First-principles data

With HSE06 on r2SCAN+rVV10 geometries, we obtain for Sc-doped m-ZrO₂ (P21/c), 12.5 cat% Sc, with 3.12% compensating O vacancies (zero external stress, random alloy modelled by one Zr₂₈Sc₄O₆₂ SQS) (remark: not checked against measurements) a theoretical bandgap (counting any defect levels) of 4.93 eV.
With RPBE ΔSCF on r2SCAN+rVV10 geometries, we obtain for a C atom (bonded to 3 H and C; one of 6 alike) of gaseous 1,4-di-tert-butyl-1,4-diazabutadiene (tBu-dad) (isolated-molecule calculation) an EB(C 1s) (E_vac = 0, calibrated to one experimental line) of 290.16 eV and a C 1s core-level shift with respect to C bound to 4 H atoms in gaseous CH₄ of -0.68 eV.
Calculations on the aqueous oxidation of the Ge-Si bond of Ge(SiH3)2F-SiH3 (a cluster model of SiGe) by peracetic acid (3 further explicit waters, etchant at 1 mol/L, multistep oxidation) with ωB97M-V/SMD//B3LYP-D4 (remark: this method missed its lab check; the change with temperature is unreliable; ωB97M-V's barriers for Ge and SiGe are far above those from measured etch rates) yield a Δ‡G at 80 °C (greatest increase from the reactants or any preceding local minimum) of 95.8 kJ/mol and a decadic logarithm of the Eyring–Polanyi rate per bond in s⁻¹ at 80 °C with etchant at 1 mol dm⁻³ of -1.3.
Calculations on aluminum–scandium co-doped tetragonal Hf₀.₅Zr₀.₅O₂ (P42/nmc), on 3.12% and 3.12% of cation sites respectively, with 1.56% of O sites vacant as compensation (zero external stress, random alloy modelled by one Hf₁₅Zr₁₅AlScO₆₃ SQS) with DFT-LDA (remark: not checked against measurements; the tetragonal cell is distorted, and is tetragonal only on average) yield an average ion-clamped dielectric constant ε∞ of 5.29.
With r2SCAN+rVV10, we obtain for one Mo adatom on Mo(110) with substitutional Ru at x = 0.25 in the first atomic layer (remark: this method missed its lab check on metal adatoms; the added element's arrangement is assumed) an adsorption energy relative to the free atom (negative = bound) of -4.988 eV.
Calculations on an O atom (bonded to 3 In and 1 Zn at 2.12 to 2.20 Å) in a-In–Ga–Zn–O with cation ratio In:Ga:Zn = 5:1:3 (undefected host, quenched structure no. 1) with DFT (r2SCAN) (remark: such values missed their lab check; a learned potential made the glass) yield a nuclear quadrupole coupling constant C_Q of ¹⁷O of 2.90 MHz and a ηQ of 0.66.
Calculations on the gas-phase DEA channel MoBr(CO)₄ + e⁻ → MoBr(CO)₃⁻ + CO with PBE0-D3(BJ)//ωB97X-D3(BJ) (remark: not checked against measurements) yield a reaction threshold energy from thermochemistry at 0 K of -2.30 eV.
Calculations on HCN/ScSi(010) (Sc/Si-terminated, axis convention c < a < b) with rev-vdW-DF2 yield a ZPE change on adsorption of 0.04 eV, a sum of net atomic Bader charges over the adsorbate of -1.09 e, a ΔΦ (after minus before adsorption) at one adsorbate per 1.16 nm² of 0.41 eV and a highest adsorbate normal-mode frequency (harmonic approximation) of 2844 cm⁻¹.
With r2SCAN+rVV10, we obtain for (001)-oriented polar orthorhombic Hf₀.₅Zr₀.₅O₂ (space group Pca2_1) between short-circuited titanium-terminated TiN(111) electrodes (10 cation planes thick, ordered alloy, rock-salt TiN strained to fit the film, abrupt single-domain model, polarization counted from cubic fluorite, at the interface that the polarization points toward) (remark: not checked against measurements; the film became distorted at an interface; the film reconstructed here) an area-normalised count of contacts from film oxygen to electrode titanium of 22.7 per nm², a shortest O(film)–Ti(electrode) distance of 2.08 Å, an average contact length d_avg from oxygen in the film to titanium in the electrode of 2.19 Å, an area-normalised count of contacts from film hafnium to electrode titanium of 12.6 per nm², a shortest Hf(film)–Ti(electrode) distance of 2.86 Å and an average contact length d_avg from hafnium in the film to titanium in the electrode of 3.26 Å.
Calculations on the reaction Ca(CH3)2* → Ca vacancy + Ca(CH3)2(g) at a top Ca atom (originally bonded to 7 F) on (111) CaF₂ (1.52 nm² surface cell) with ωB97M-V//r2SCAN+rVV10 (remark: not checked against measurements) yield a ΔE_des of the etch product of 5.76 eV.
With HSE06 on r2SCAN geometries (VASP), we obtain for substitutional Si on the C site at the (3,1) single Shockley stacking fault on the (0001) plane in hexagonal SiC [P6₃mc, hexagonal] (4H phase, Zhdanov symbol read toward the Si-terminated face, defect charge 0, with respect to its quasi-cubic bulk site) (remark: not checked against measurements) a relative energy of the site with local cubic stacking 0.9 Å from the fault midplane on the cation-face side of 0.007 eV and a site energy E_site in cubic (ABC) stacking at a distance of 1.6 Å from the central plane of the fault in the anion-face direction of 0.020 eV.
With PBEsol on HSE06 geometries, we obtain for substitutional F on the O site in rutile TiO₂ [P4₂/mnm, tetragonal] (charge 0, spin 1/2, about Cs symmetry, nucleus: Ti with 6 O at 1.92 to 2.00 Å, 3.5 Å from the atom with the most spin) (remark: hardly checked against measurements for such a metal; much of the isotropic part may be the PAW potential's error; the orbital term is left out, and may be large) a ⁴⁷Ti Fermi contact term a_iso of -1.59 MHz.